Within PET-OMAD-S+D3(BJ) (machine-learned potential), In5Sb4Bi (R3m) is found to have a bulk modulus of 42 GPa.
Within PBEsol, YIn2N3 (Immm) (on the lattice of YSc2N3) is found to have a bulk modulus of 236 GPa.